First-principles data

Formula	Space group	System	Theory	Remark	Work function φ [eV]
RhPd4Ni4	I4/mmm	(100) surface, 7.9 Å film	hybrid DFT (HSE06)	doubtful: the cells may be in different spin or electronic states, so their differences needn't come from the stated change	4.4
V2In	I4/mmm	(110) surface, 8.9 Å film	DFT (PBEsol)	-	4.6
CoGeNiZn	F4̄3m, No. 216	(110) facet, 6.0 Å film	DFT (PBEsol)	-	4.9
Au₂Cu₃In	P6̄2m, No. 189	(101̄0) facet, 4.2 Å film	DFT (r2SCAN)	-	4.7